{"compound": "gaseous GeMe3I", "system": "name: iodotrimethylgermane", "method": "binary-encounter-Bethe (BEB) theory on G0W0 levels//ωB97X-D3(BJ)", "remark": "not checked against measurements", "electron-impact TICS at 10 eV [Å²]": 0.302, "electron-impact TICS at 12 eV [Å²]": 1.61, "electron-impact TICS at 15 eV [Å²]": 4.09, "electron-impact TICS at 20 eV [Å²]": 8.77, "electron-impact TICS at 30 eV [Å²]": 14.8, "electron-impact TICS at 50 eV [Å²]": 18.7}
{"compound": "gaseous TiCl2(NH2)", "system": "name: amidodichlorotitanium", "method": "binary-encounter-Bethe (BEB) theory on G0W0 levels//ωB97X-D3(BJ)", "remark": "not checked against measurements", "electron-impact TICS at 10 eV [Å²]": 0.0583, "electron-impact TICS at 12 eV [Å²]": 0.280, "electron-impact TICS at 15 eV [Å²]": 2.22, "electron-impact TICS at 20 eV [Å²]": 5.43, "electron-impact TICS at 30 eV [Å²]": 9.54, "electron-impact TICS at 50 eV [Å²]": 12.7}
{"compound": "gaseous Ni(CO)4", "system": "name: tetracarbonylnickel", "method": "binary-encounter-Bethe (BEB) theory on G0W0 levels//ωB97X-D3(BJ)", "remark": "not checked against measurements", "electron-impact TICS at 10 eV [Å²]": 0.261, "electron-impact TICS at 12 eV [Å²]": 0.736, "electron-impact TICS at 15 eV [Å²]": 1.38, "electron-impact TICS at 20 eV [Å²]": 3.68, "electron-impact TICS at 30 eV [Å²]": 8.32, "electron-impact TICS at 50 eV [Å²]": 13.0}